Simulation summary

With rMS-RPBEl, we obtain for orthorhombic ZrFe₄SiGe (Cmmm, #65) a magnetic moment of 0.59 μB per atom.
Calculations on the (101̄0) surface plane of hexagonal Y₂Fe₃Al (P6₃/mmc, #194) (13.4 Å slab) with HSE06 yield a magnetic moment of 1.24 μB per atom.
Calculations on the (001) surface of MnPt2Cu6 (C2/m) (11.1 Å film) with HSE06 (remark: not the ground state) yield a magnetic moment of 0.51 μB per atom.
Calculations on rhombohedral Co₄Pd₈NiPt₃ (R3m, #160) with PBEsol yield a magnetic moment of 0.74 μB per atom.
With BEEF-vdW, we obtain for Mn2RhAuSb2 (P-4m2) a magnetic moment of 1.37 μB per atom.
Calculations on a sheet of AuCoF6 (P-1) (3 layers) with rVV10 yield a magnetic moment of 0.50 μB per atom.
With HSE06, we obtain for the (001) surface of CrSi2 (Fddd) (10.5 Å film) (remark: doubtful) a magnetic moment of 0.27 μB per atom.
Calculations on a (110) thin film of Cs₂NaTiBr₆ (~8 Å thick) with HSE06 yield a magnetic moment of 0.10 μB per atom.
With MS1, we obtain for Fe8InGaAl6 (Fmmm) (remark: doubtful: the cells may be in different spin or electronic states, so their differences needn't come from the stated change) a magnetic moment of 0.35 μB per atom.
With r²SCAN, we obtain for rhombohedral Ni (R3̄m, #166) a magnetic moment of 0.71 μB per atom. Measurements on Ni (Fm-3m) find a saturation moment per atom of 0.6 μB (bulk value).
With PBEsol, we obtain for Ru2CoAl2 (I4/mmm) a magnetic moment of 0.54 μB per atom.
With LDA+U, we obtain for the (101̄0) surface plane of trigonal CdCo₂F₆ (P3̄1m, #162) (4.5 Å slab) a magnetic moment of 0.67 μB per atom.